crystal  space group  system  method  remark  specific surface energy [J/m²]
AlSF  P42/mmc  (112) surface  r2SCAN  -  0.8
BaBeTe2  I-42d, No. 122  (101) slab  r2SCAN+rVV10  -  0.5
TlFe(CO3)(TeO3)  P1, No. 1  (102) slab  r2SCAN+U+rVV10  perhaps lowered by a distortion  0.4
Hf2Zr6N  P-3m1, No. 164  (01-18) slab  r2SCAN  -  1.9